First-principles data

DFT-PBEsol run on cubic NbTiF6 [Fm-3m, cubic], neutral interstitial titanium, 32-atom supercell, referenced to the pure elements finished: formation energy = 4.7 eV
DFT-HSE06 run on hexagonal ZnTi3N [P63/mmc, hexagonal], neutral hydrogen interstitial defect, 30-atom supercell, referenced to the pure elements (remark: doubtful: it includes the strain energy of another functional's geometry) finished: formation energy = -0.2 eV
DFT-PBEsol run on tetragonal NiCu3Sr2As4 [P-4m2, tetragonal], neutral nickel on the copper site (4-fold site), 30-atom supercell, referenced to the pure elements finished: formation energy = -0.3 eV
DFT-r2SCAN run on cubic MnCr2V [F-43m, cubic], neutral vacancy on the chromium sublattice (next to 4 Cr and 4 V), 32-atom supercell, referenced to the pure elements (remark: doubtful) finished: formation energy = 2.6 eV
r2SCAN+SOC run on rhombohedral Al4Rh3 [R-3m, rhombohedral], neutral vacancy on the rhodium sublattice (11-fold site), 28-site supercell, μ_Rh at the Rh-rich limit (remark: doubtful: it includes the strain energy of another functional's geometry) finished: formation energy = 2.2 eV
PET-OMat-S (machine-learned potential) run on monoclinic MoSnSe4 [Cm, monoclinic], neutral vacancy on the molybdenum sublattice, 36-atom supercell, referenced to the pure elements (remark: doubtful: it includes the strain energy of another functional's geometry) finished: formation energy = 2.7 eV
vdW-DF3-opt1 run on La8As5P [I-4], neutral As vacancy (site 2 of 2), 28-atom cell, from the pure elements (remark: doubtful: it includes the strain energy of another functional's geometry) finished: formation energy = 4.1 eV
DFT-PBEsol run on WTaS2Se2, neutral vacancy on the sulfur sublattice (next to 2 Ta and 1 W) in a sheet, 36-atom supercell, referenced to the pure elements finished: formation energy = 3.0 eV
PET-OMat-S (machine-learned potential) run on TaMo2Si2C5 [P3m1], neutral C vacancy (site 2 of 5), 40-atom cell, from the pure elements finished: formation energy = 0.5 eV
DFT-r2SCAN run on monoclinic Ti4La3LiO12 [Cm, monoclinic], neutral vacancy on the oxygen sublattice (site 8 of 8), 40-atom supercell, referenced to the pure elements finished: formation energy = 6.7 eV
DFT-r2SCAN run on Hf3S5Te [P31m], neutral Hf vacancy, 54-atom cell, from the pure elements (remark: doubtful: it includes the strain energy of another functional's geometry) finished: formation energy = 7.2 eV
DFT-r2SCAN run on Ca5AuZn4 [P4/mmm], neutral Ca vacancy (site 2 of 3), 40-atom cell, from the pure elements (remark: doubtful) finished: formation energy = 1.6 eV
MACE-MPA-0 (machine-learned potential) run on trigonal AuCaAs [P31m, trigonal], neutral vacancy on the calcium sublattice, 27-atom supercell, referenced to the pure elements finished: formation energy = 2.9 eV
DFT-r2SCAN run on tetragonal InZn2Rh4Mg [P4/mmm, tetragonal], neutral vacancy on the magnesium sublattice, 32-atom supercell, referenced to the pure elements finished: formation energy = 3.3 eV
DFT-PBEsol run on orthorhombic Al11Sr3 [Immm, orthorhombic], neutral vacancy on the aluminum sublattice (5-fold site), 42-site supercell, μ_Al at the Al-rich limit finished: formation energy = 1.0 eV
DFT-PBEsol run on ZrHf4STe9, neutral vacancy on the hafnium sublattice (site 2 of 4) in a sheet, 30-atom supercell, referenced to the pure elements (remark: doubtful: the cell, or its vacuum, may be too small for this result) finished: formation energy = 4.2 eV